First-principles data

compound	space group	system	method	remark	result	observed
cubic HfIrCoAl	F-43m	-	DFT-PBEsol	-	magnetic moment 0.24 μB/atom	-
monoclinic Si2GeAl	Cm	-	DFT-HSE06	-	theoretical E_gap 0.00 eV	-
trigonal InAl5P4As2	P3m1	-	GFN1-xTB (tight binding)	-	mean atomic volume 22.3 Å^3/atom	-
orthorhombic TaVN2	Pmm2	-	DFT-PBEsol	-	frequency of the lowest Γ-point optical mode (negative values denote imaginary frequencies) 244.4 cm⁻¹	-
hexagonal RbIn2TlSe4	P-6m2	-	PET-MAD-S 1.6 (machine-learned potential)	without LO-TO splitting	top zone-centre optical mode 212 cm⁻¹	-
tetragonal Al3PAs2	I-4m2	+0.8% biaxial strain in the (110) plane	DFT-r2SCAN	-	(110) out-of-plane strain -0.773 %	-
Cu3Au-type PtNi3	-	-	DFT-PBEsol	-	magnetic moment 0.60 μB/atom	saturation moment per atom = 0.38 μB (Cu3Au type (L1_2), ordered, annealed, ordered; extrapolated to 0 K)
triclinic Mg2Zn3CdS2Se4	P1	-3% biaxial strain in the (100) plane	DFT-HSE06	-	theoretical E_gap 2.81 eV	-